r²SCAN with hybrid band edges predicts that amorphous Be0.5Zr0.5O0.91N0.39 on 4H-SiC (remark: a learned potential made the glass) has a VBO (hole barrier) of 1.08 eV. r²SCAN with HSE06 band edges gives amorphous ZrO<sub>2</sub> with a Pb<sub>3</sub>Ir metal gate (remark: a learned potential made the glass; doubtful) an E<sub>F</sub> − E<sub>v</sub> at the interface of 3.77 eV. r²SCAN with HSE06 band edges predicts that amorphous ZrO<sub>2</sub> with a W<sub>3</sub>Sb metal gate (remark: a learned potential made the glass; doubtful) has an E<sub>F</sub> − E<sub>v</sub> at the interface of 3.57 eV. r²SCAN with HSE06 band edges gives amorphous ZrO<sub>2</sub> with a BiRe metal gate (remark: a learned potential made the glass; doubtful) an E<sub>F</sub> − E<sub>v</sub> at the interface of 3.62 eV. r²SCAN with hybrid band edges gives amorphous Al0.9Y0.1O1.5 on GaN (remark: a learned potential made the glass) a VBO (hole barrier) of 1.45 eV. r²SCAN with HSE06 band edges predicts that amorphous HfO<sub>2</sub> with a Ba<sub>3</sub>Ca metal gate (remark: a learned potential made the glass; doubtful) has an E<sub>F</sub> − E<sub>v</sub> at the interface of 4.65 eV. r²SCAN with HSE06 band edges gives amorphous HfO<sub>2</sub> with an AuPt metal gate (remark: a learned potential made the glass; doubtful) an E<sub>F</sub> − E<sub>v</sub> at the interface of 2.80 eV. r²SCAN with hybrid band edges predicts that the GaN–amorphous Ta<sub>0.6</sub>Zr<sub>0.4</sub>O<sub>2.3</sub> interface (remark: a learned potential made the glass) has a VBO (hole barrier) of 1.03 eV.